HfO2, recoiling O atom, monoclinic baddeleyite structure, axes a < b < c, β = 99°, bonded to 3 Hf, 192-atom cell at 0 K, kicked about 3° off [-100], 59° from pointing at a bonded neighbour, on a line that passes 1.0 Å from the Hf atom 3.4 Å ahead, one trajectory after a recoil of 42.8 eV / r2SCAN (remark: not checked against measurements) / energy stored in the relaxed damage 4.87 eV
WSe2, recoiling Se atom, 2H polytype, bonded to 3 W, 150-atom cell at 0 K, at r2SCAN+rVV10's lattice, kicked about 3° off the line of one of its bonds, towards that neighbour, 3° from pointing at a bonded neighbour, 46° from the c axis, on a line that passes 0.1 Å from the W atom 2.5 Å ahead, one trajectory after a recoil of 35.7 eV / RPBE on r2SCAN geometries (remark: not checked against measurements) / energy stored in the relaxed damage 9.01 eV
Sb2Te3, recoiling Te atom, tetradymite structure, bonded to 6 Sb, 140-atom cell at 0 K, at r2SCAN+rVV10's lattice, kicked about 3° off [10-10], 36° from pointing at a bonded neighbour, on a line that passes 1.9 Å from the Sb atom 2.6 Å ahead, one trajectory after a recoil of 10.9 eV / HSE06 on r2SCAN geometries (remark: not checked against measurements) / energy stored in the relaxed damage 0.97 eV
BN (space group F-43m), recoiling B atom, bonded to 4 N, 184-atom cell at 0 K, kicked about 3° off [110], 38° from pointing at a bonded neighbour, on a line that passes 0.1 Å from the B atom 2.5 Å ahead, one trajectory after a recoil of 27.1 eV / HSE06 on r2SCAN geometries (remark: not checked against measurements) / energy stored in the relaxed damage 14.42 eV